Simulation summary

r²SCAN + transition-state theory gives H interstitial in 2:3:1 (In:Ga:Zn) amorphous In-Ga-Zn oxide (174-atom sample no. 8) (remark: a learned potential made the glass; the activation energy is too high, to judge by measurements) a log10 of the defect diffusion coefficient in cm²/s for charge state +1 at 100 °C of -17.7, a log10 of the defect diffusion coefficient in cm²/s for charge state +1 at 200 °C of -14.3, a log10 of the defect diffusion coefficient in cm²/s for charge state +1 at 300 °C of -12.2 and a log10 of the defect diffusion coefficient in cm²/s for charge state +1 at 400 °C of -10.6.
DD-PBE0 + transition-state theory with r²SCAN prefactors gives amorphous gallium zinc oxide (Ga:Zn = 1:2 in atomic ratio) with interstitial hydrogen (mean over samples) (remark: a learned potential made the glass; the activation energy is too high, to judge by measurements) a log10 D (cm²/s) at 100 °C, EF at the CBM, with trapping in charge state -1 of -24.4, a log10 D (cm²/s) at 200 °C, EF at the CBM, with trapping in charge state -1 of -19.5, a log10 D (cm²/s) at 300 °C, EF at the CBM, with trapping in charge state -1 of -16.3 and a log10 D (cm²/s) at 400 °C, EF at the CBM, with trapping in charge state -1 of -14.0.
DD-PBE0 + transition-state theory with r²SCAN prefactors predicts that H interstitial in 3:2:1 (In:Ga:Zn) amorphous In-Ga-Zn oxide (mean over samples) (remark: a learned potential made the glass; the activation energy is too high, to judge by measurements) has a log10 of the defect diffusion coefficient in cm²/s for charge state +1 at 100 °C of -17.5, a log10 of the defect diffusion coefficient in cm²/s for charge state +1 at 200 °C of -14.1, a log10 of the defect diffusion coefficient in cm²/s for charge state +1 at 300 °C of -11.9 and a log10 of the defect diffusion coefficient in cm²/s for charge state +1 at 400 °C of -10.3.
r²SCAN + transition-state theory predicts that O-vacancy defect in an a-In-Ga-O film composition of In:Ga = 2:1 (atomic) (180-atom sample no. 7) (remark: a learned potential made the glass; not checked against measurements; corrected for the glass's own relaxation) has a log10 of the defect diffusion coefficient in cm²/s for charge state +2 at 100 °C of -17.5, a log10 of the defect diffusion coefficient in cm²/s for charge state +2 at 200 °C of -14.1, a log10 of the defect diffusion coefficient in cm²/s for charge state +2 at 300 °C of -11.8 and a log10 of the defect diffusion coefficient in cm²/s for charge state +2 at 400 °C of -10.3.
HSE06 + transition-state theory with r²SCAN prefactors gives O-site vacancy in a low-density amorphous InGaZnO4 model (5.24 g/cm³) (168-atom sample no. 7) (remark: a learned potential made the glass; not checked against measurements; corrected for the glass's own relaxation; a lower path may be missing) a log10 of the defect diffusion coefficient in cm²/s for charge state +2 at 100 °C of -19.6, a log10 of the defect diffusion coefficient in cm²/s for charge state +2 at 200 °C of -15.4, a log10 of the defect diffusion coefficient in cm²/s for charge state +2 at 300 °C of -12.8 and a log10 of the defect diffusion coefficient in cm²/s for charge state +2 at 400 °C of -10.9.
DD-PBE0 + transition-state theory with r²SCAN prefactors predicts that O vacancy in amorphous In–Ga–Zn–O with a cation ratio In:Ga:Zn of 1:4:1 (174-atom sample no. 8) (remark: a learned potential made the glass; not checked against measurements) has a log10 of the defect diffusion coefficient in cm²/s for charge state +2 at 100 °C of -19.8, a log10 of the defect diffusion coefficient in cm²/s for charge state +2 at 200 °C of -15.9, a log10 of the defect diffusion coefficient in cm²/s for charge state +2 at 300 °C of -13.3 and a log10 of the defect diffusion coefficient in cm²/s for charge state +2 at 400 °C of -11.5.
HSE06 (relaxed in HSE06) + transition-state theory with r²SCAN prefactors gives O-vacancy defect in an a-Ga-Zn-O film composition of Ga:Zn = 1:1 (atomic) (162-atom sample no. 8) (remark: a learned potential made the glass; not checked against measurements) a log10 of the defect diffusion coefficient in cm²/s for charge state +2 at 100 °C of -30.3, a log10 of the defect diffusion coefficient in cm²/s for charge state +2 at 200 °C of -23.8, a log10 of the defect diffusion coefficient in cm²/s for charge state +2 at 300 °C of -19.6 and a log10 of the defect diffusion coefficient in cm²/s for charge state +2 at 400 °C of -16.7.
r²SCAN + transition-state theory gives an O vacancy in amorphous In-Zn oxide (In:Zn = 1:1) (mean over samples) (remark: a learned potential made the glass; not checked against measurements) a log10 D (cm²/s) at 100 °C, EF at the CBM, with trapping in charge state 0 of -17.7, a log10 D (cm²/s) at 200 °C, EF at the CBM, with trapping in charge state 0 of -14.5, a log10 D (cm²/s) at 300 °C, EF at the CBM, with trapping in charge state 0 of -12.4 and a log10 D (cm²/s) at 400 °C, EF at the CBM, with trapping in charge state 0 of -10.9.
HSE06 (relaxed in HSE06) + transition-state theory with r²SCAN prefactors predicts that an O vacancy in amorphous In-Ga-Zn oxide (In:Ga:Zn = 1:3:2) (168-atom sample no. 3) (remark: a learned potential made the glass; not checked against measurements) has a log10 of the defect diffusion coefficient in cm²/s for charge state +2 at 100 °C of -19.6, a log10 of the defect diffusion coefficient in cm²/s for charge state +2 at 200 °C of -15.8, a log10 of the defect diffusion coefficient in cm²/s for charge state +2 at 300 °C of -13.4 and a log10 of the defect diffusion coefficient in cm²/s for charge state +2 at 400 °C of -11.8.
HSE06 + transition-state theory with r²SCAN prefactors gives H interstitial in 1:1:4 (In:Ga:Zn) amorphous In-Ga-Zn oxide (156-atom sample no. 1) (remark: a learned potential made the glass; the activation energy is too high, to judge by measurements) a log10 of the defect diffusion coefficient in cm²/s for charge state +1 at 100 °C of -16.0, a log10 of the defect diffusion coefficient in cm²/s for charge state +1 at 200 °C of -12.9, a log10 of the defect diffusion coefficient in cm²/s for charge state +1 at 300 °C of -10.9 and a log10 of the defect diffusion coefficient in cm²/s for charge state +1 at 400 °C of -9.4.
HSE06 + transition-state theory with r²SCAN prefactors predicts that O-vacancy defect in an a-In-Ga-O film composition of In:Ga = 1:2 (atomic) (180-atom sample no. 3) (remark: a learned potential made the glass; not checked against measurements) has a log10 D (cm²/s) at 100 °C, EF at the CBM, with trapping in charge state 0 of -14.7, a log10 D (cm²/s) at 200 °C, EF at the CBM, with trapping in charge state 0 of -11.7, a log10 D (cm²/s) at 300 °C, EF at the CBM, with trapping in charge state 0 of -9.9 and a log10 D (cm²/s) at 400 °C, EF at the CBM, with trapping in charge state 0 of -8.7.
HSE06 + transition-state theory with r²SCAN prefactors predicts that an O vacancy in amorphous In-Zn oxide (In:Zn = 2:1) (mean over samples) (remark: a learned potential made the glass; not checked against measurements) has a log10 of the defect diffusion coefficient in cm²/s for charge state +2 at 100 °C of -16.0, a log10 of the defect diffusion coefficient in cm²/s for charge state +2 at 200 °C of -12.8, a log10 of the defect diffusion coefficient in cm²/s for charge state +2 at 300 °C of -10.7 and a log10 of the defect diffusion coefficient in cm²/s for charge state +2 at 400 °C of -9.2.
HSE06 (relaxed in HSE06) + transition-state theory with r²SCAN prefactors predicts that interstitial H in amorphous In-Ga-Zn oxide (In:Ga:Zn = 2:1:1) (171-atom sample no. 3) (remark: a learned potential made the glass; the activation energy is too high, to judge by measurements) has a log10 of the defect diffusion coefficient in cm²/s for charge state +1 at 100 °C of -19.7, a log10 of the defect diffusion coefficient in cm²/s for charge state +1 at 200 °C of -15.5, a log10 of the defect diffusion coefficient in cm²/s for charge state +1 at 300 °C of -12.8 and a log10 of the defect diffusion coefficient in cm²/s for charge state +1 at 400 °C of -11.0.
HSE06 (relaxed in HSE06) + transition-state theory with r²SCAN prefactors gives H interstitial in 10:1:1 (In:Ga:Zn) amorphous In-Ga-Zn oxide (177-atom sample no. 4) (remark: a learned potential made the glass; the activation energy is too high, to judge by measurements) a log10 of the defect diffusion coefficient in cm²/s for charge state +1 at 100 °C of -21.5, a log10 of the defect diffusion coefficient in cm²/s for charge state +1 at 200 °C of -17.5, a log10 of the defect diffusion coefficient in cm²/s for charge state +1 at 300 °C of -14.8 and a log10 of the defect diffusion coefficient in cm²/s for charge state +1 at 400 °C of -12.9.
HISS + transition-state theory with r²SCAN prefactors gives amorphous indium zinc oxide (In:Zn = 1:5 in atomic ratio) with interstitial hydrogen (mean over samples) (remark: a learned potential made the glass; the activation energy is too high, to judge by measurements) a log10 D (cm²/s) at 100 °C, EF at the CBM, with trapping in charge state -1 of -17.8, a log10 D (cm²/s) at 200 °C, EF at the CBM, with trapping in charge state -1 of -14.3, a log10 D (cm²/s) at 300 °C, EF at the CBM, with trapping in charge state -1 of -12.1 and a log10 D (cm²/s) at 400 °C, EF at the CBM, with trapping in charge state -1 of -10.5.
HISS + transition-state theory with r²SCAN prefactors gives interstitial H in amorphous In-Ga oxide (In:Ga = 3:1) (180-atom sample no. 3) (remark: a learned potential made the glass; the activation energy is too high, to judge by measurements) a log10 of the defect diffusion coefficient in cm²/s for charge state +1 at 100 °C of -19.1, a log10 of the defect diffusion coefficient in cm²/s for charge state +1 at 200 °C of -15.3, a log10 of the defect diffusion coefficient in cm²/s for charge state +1 at 300 °C of -12.8 and a log10 of the defect diffusion coefficient in cm²/s for charge state +1 at 400 °C of -11.0.